{"formula": "Sc2VMoO6", "sg": "R3", "case": "at 600 K", "xc": "r2SCAN+U", "phonon thermal conductivity in the a direction inside one 100 nm grain [W m⁻¹ K⁻¹]": 4.8, "intragranular κ_lat along the b axis (grain size 100 nm) [W m⁻¹ K⁻¹]": 4.8, "lattice thermal conductivity along the c axis within a single 100 nm grain [W m⁻¹ K⁻¹]": 4.7}
{"formula": "NbCa₇Si₄O₁₇F", "sg": "Pc", "xc": "r²SCAN", "remark": "without LO-TO splitting", "maximum zone-center phonon frequency (no LO-TO splitting) [1/cm]": 1063}
{"formula": "FeBa₂SbO₆", "sg": "Fm3̄m", "xc": "r2SCAN+U", "remark": "without LO-TO splitting", "maximum zone-center phonon frequency (no LO-TO splitting) [1/cm]": 707}
{"formula": "CdCuAgSiS₄", "sg": "I4̄", "xc": "r²SCAN", "temperature derivative of the energy gap at 300 K [meV/K]": -0.32, "energy gap shift due to zero-point motion [meV]": -103, "total bandgap shift (zero-point + thermal) at 300 K [meV]": -155, "E_g(300 K) − E_g(0 K) [meV]": -52, "⟨ε_∞⟩": 6.50}
{"formula": "C₂₂H₁₂MnO₈", "sg": "P1̄", "xc": "r2SCAN+rVV10 and HSE06", "centre of the most intense infrared absorption band [1/cm]": 2915, "infrared intensity I_IR of the strongest IR-active phonon [km/mol]": 8491, "sum of IR intensities [km/mol]": 22342, "maximum polar LO phonon wavenumber [1/cm]": 3205}
{"formula": "Mg2NbN3", "sg": "C2/c", "xc": "r²SCAN", "root-mean-square displacement of nitrogen atoms along a at 298 K [Å]": 0.065, "root mean square displacement (RMSD) of N along the crystallographic b axis at 298 K [Å]": 0.071, "rms vibrational amplitude of nitrogen in the c direction at 298 K [Å]": 0.066}
{"formula": "beta-BiAsO₄", "case": "temperature: 300 K", "xc": "r²SCAN", "κ_L along a [W m⁻¹ K⁻¹]": 2.9, "b-axis lattice thermal conductivity [W m⁻¹ K⁻¹]": 2.9, "κ_L,c [W m⁻¹ K⁻¹]": 2.0}
{"formula": "Al₂SiSe", "sg": "I4̄2d", "case": "temperature: 300 K", "xc": "r²SCAN", "50% thermal conductivity accumulation frequency [1/cm]": 63, "90% thermal conductivity accumulation frequency [1/cm]": 131}
{"formula": "TiRu₂Si", "sg": "Fm3̄m", "xc": "r²SCAN", "maximum polar LO phonon wavenumber [1/cm]": 383}
{"formula": "InPt₂Y", "sg": "P6₃/mmc", "xc": "r²SCAN", "remark": "without LO-TO splitting", "maximum zone-center phonon frequency (no LO-TO splitting) [1/cm]": 177}
{"formula": "HgP2", "sg": "Pna21", "case": "at 600 K", "xc": "r²SCAN", "κ_L along a [W m⁻¹ K⁻¹]": 0.87, "b-axis lattice thermal conductivity [W m⁻¹ K⁻¹]": 0.61, "κ_L,c [W m⁻¹ K⁻¹]": 1.1}
{"formula": "C₃H₅LiO₂", "sg": "P2₁/c", "xc": "r2SCAN+rVV10", "F_vib(50 K) [meV/atom]": 204, "F_vib(100 K) [meV/atom]": 203, "F_vib(200 K) [meV/atom]": 197, "F_vib(298 K) [meV/atom]": 187, "F_vib(600 K) [meV/atom]": 136, "F_vib(1000 K) [meV/atom]": 32}